Computed values

r2SCAN+rVV10 gives a surface N atom (bonded to 2 H and Si, and to Al of the adsorbate; donating an H bond to N; level with the adsorbate-free surface's top heavy atom; one of 2 alike) beside the adsorbed product of the step N-AlMe2* + NH3 → N-AlMe(NH2)* + CH4 (earlier: AlMe3 monomer binds at N-H and loses Me as CH4) on (0001) surface of β-Si₃N₄ with NH₂ and NH coverages of 6.0 and 6.0 nm⁻² (θ = 0.67 nm⁻²) (remark: the product may have lower forms) a N-H bond distance of 1.02 angstrom, a N-Si bond distance of 1.78 angstrom, a surface–adsorbate N–Al bond length of 2.23 angstrom and a donated H-bond length (H···N) of 2.16 angstrom.
r2SCAN+rVV10 predicts that an N atom (in CHNO; bonded to H and C, and to Si of the surface) of reacted HNCO (turned into CH2NO2 (with OH from the slab, on Si)) on α-cristobalite SiO2(101) with 4.9 single silanols per nm² (coverage 0.61 per nm²) (remark: other products may be lower) has a N-H bond distance of 1.01 angstrom, a N-C bond distance of 1.36 angstrom, a bond length between adsorbate N and surface Si of 1.74 angstrom and a vertical offset Δz from the highest non-H atom of the pre-adsorption surface of 0.1 angstrom.
r2SCAN+rVV10 predicts that an N atom (bonded to 2 H and N) of intact adsorbed N2H4 on Ru(0001) surface with a monolayer of hydrogen adsorbed at fcc hollow sites (θ = 0.99 nm⁻²) has a N-H bond distance of 1.02 angstrom, a nitrogen–nitrogen bond length of 1.44 angstrom and a vertical offset Δz from the highest non-H atom of the pre-adsorption surface of 3.3 angstrom.
r2SCAN+rVV10 predicts that an N atom (bonded to 2 H and C, and to Si of the surface; donating an H bond to Cl) of intact adsorbed BuNH2 on dimerized Si(100) (2×1) with a monolayer of Cl, one on each dimer atom (θ = 0.85 nm⁻²) has a N-H bond distance of 1.02 angstrom, a N-C bond distance of 1.50 angstrom, a bond length between adsorbate N and surface Si of 1.95 angstrom, a donated H-bond length (H···Cl) of 2.48 angstrom and a vertical offset Δz from the highest non-H atom of the pre-adsorption surface of 0.0 angstrom.
r2SCAN+rVV10 predicts that a surface N atom (bonded to H and 2 Hf, and to Mo of the adsorbate; level with the adsorbate-free surface's top heavy atom) beside the adsorbed product of the step N-H* + MoO2Cl2 → N-MoO2Cl* + HCl on aminated (001)-oriented monoclinic HfO₂ with surface densities of 3.8 nm⁻² for bridging NH₂ and 3.8 nm⁻² for bridging OH (θ = 0.95 nm⁻²) (remark: the surface is metastable, as it has a lower form; the product may have lower forms) has a N-H bond distance of 1.02 angstrom, a min. N-Hf bond distance of 2.16 angstrom, a maximum N–Hf bond length of 2.31 angstrom and a surface–adsorbate N–Mo bond length of 2.06 angstrom.
r2SCAN+rVV10 gives a surface N atom (bonded to H and 3 Ti, and to Hf of the adsorbate; 0.1 Å above the adsorbate-free surface's top heavy atom; one of 2 alike) beside the adsorbed product of the step N-H* + Hf(NMe2)4 → N-Hf(NMe2)3* + HNMe2 on NH-terminated TiN(111) (1 ML of NH on the sites of the next N layer) (θ = 1.08 nm⁻²) (remark: an idealized termination; the product may have lower forms) a N-H bond distance of 1.02 angstrom, a min. N-Ti bond distance of 2.06 angstrom, a maximum N–Ti bond length of 2.15 angstrom and a surface–adsorbate N–Hf bond length of 2.44 angstrom.
r2SCAN+rVV10 gives an N atom (bonded to 2 H, and to 2 Cu of the surface) of intact adsorbed NH2 on bare Cu(111) (coverage 1.14 per nm²) a N-H bond distance of 1.02 angstrom, a bond length between adsorbate N and surface Cu of 1.96 angstrom and a vertical offset Δz from the highest non-H atom of the pre-adsorption surface of 1.6 angstrom.
r2SCAN+rVV10 predicts that a surface N atom (bonded to 2 H and Al, and to Mo of the adsorbate; 0.1 Å above the adsorbate-free surface's top heavy atom) beside the adsorbed product of the step N-H* + MoO2Cl2 → N-MoO2Cl* + HCl on AlN(10-10), with one NH2 on each top Al and one H on each top N (coverage 1.08 per nm²) (remark: the product may have lower forms) has a N-H bond distance of 1.02 angstrom, a N-Al bond distance of 1.90 angstrom and a surface–adsorbate N–Mo bond length of 2.30 angstrom.
r2SCAN+rVV10 gives an N atom (in a molecule with no bond to the surface; bonded to H and 2 C; donating an H bond to O) of intact adsorbed pyrrole on amorphous Al₂O₃ with 7.2 OH groups/nm² (θ = 0.90 nm⁻²) (remark: one small patch, and a learned potential made the glass; the surface is metastable, as it has a lower form; a bond of the surface opens) a N-H bond distance of 1.03 angstrom, a min. N-C bond distance of 1.36 angstrom, a maximum N–C bond length of 1.37 angstrom, a donated H-bond length (H···O) of 1.88 angstrom and a vertical offset Δz from the highest non-H atom of the pre-adsorption surface of 0.2 angstrom.
r2SCAN+rVV10 gives an N atom (in C5H16NSi2; bonded to H and 2 Si, and to W of the surface) of reacted SiMe3(NHSiMe3) (split into C5H16NSi2 (on W) and CH3 (on W)) on clean W(110) surface (θ = 0.88 nm⁻²) (remark: other products may be lower) a N-H bond distance of 1.02 angstrom, a min. N-Si bond distance of 1.78 angstrom, a maximum N–Si bond length of 1.82 angstrom, a bond length between adsorbate N and surface W of 2.26 angstrom and a vertical offset Δz from the highest non-H atom of the pre-adsorption surface of 2.4 angstrom.
r2SCAN+rVV10 gives an N atom (in a molecule with no bond to the surface; bonded to H and 2 Si; accepting an H bond from O, donating an H bond to O) of intact adsorbed SiMe3(NHSiMe3) on amorphous InGaZnO₄ with 6.9 OH groups/nm² (θ = 0.86 nm⁻²) (remark: one small patch, and a learned potential made the glass; the surface is metastable, as it has a lower form) a N-H bond distance of 1.03 angstrom, a min. N-Si bond distance of 1.75 angstrom, a maximum N–Si bond length of 1.76 angstrom, a H···A hydrogen-bond length (accepted from O) of 1.76 angstrom, a donated H-bond length (H···O) of 1.98 angstrom and a vertical offset Δz from the highest non-H atom of the pre-adsorption surface of 0.9 angstrom.
r2SCAN+rVV10 predicts that an N atom (bonded to H and 2 C, and to Mo of the surface; donating an H bond to O) of intact adsorbed HNMe2 on Mo(110) with half a monolayer of O adsorbed at three-fold hollows in a (2×1) pattern (θ = 0.89 nm⁻²) has a N-H bond distance of 1.02 angstrom, a N-C bond distance of 1.48 angstrom, a bond length between adsorbate N and surface Mo of 2.38 angstrom, a donated H-bond length (H···O) of 2.23 angstrom and a vertical offset Δz from the highest non-H atom of the pre-adsorption surface of 1.3 angstrom.
r2SCAN+rVV10 gives an N atom (bonded to 2 H and C, and to Ru of the surface) of intact adsorbed aniline on bare RuAl(110) (coverage 1.00 per nm²) a N-H bond distance of 1.01 angstrom, a N-C bond distance of 1.43 angstrom, a bond length between adsorbate N and surface Ru of 2.25 angstrom and a vertical offset Δz from the highest non-H atom of the pre-adsorption surface of 2.2 angstrom.
r2SCAN+rVV10 predicts that an N atom (bonded to H, C and N, and to Ti of the surface) of intact adsorbed benzotriazole on bare C54-TiSi2(001) (coverage 0.64 per nm²) (remark: the thin slab distorts; the surface is metastable, as it has a lower form) has a N-H bond distance of 1.02 angstrom, a N-C bond distance of 1.43 angstrom, a nitrogen–nitrogen bond length of 1.51 angstrom, a bond length between adsorbate N and surface Ti of 2.28 angstrom and a vertical offset Δz from the highest non-H atom of the pre-adsorption surface of 2.1 angstrom.
r2SCAN+rVV10 predicts that a surface N atom (bonded to H and 3 Ga; level with the adsorbate-free surface's top heavy atom) beside reacted H2S (split into SH (on Ga) and H (on N)) on bare (101̄0) face of GaN (θ = 1.01 nm⁻²) (remark: other products may be lower) has a N-H bond distance of 1.02 angstrom, a min. N-Ga bond distance of 1.94 angstrom and a maximum N–Ga bond length of 1.96 angstrom.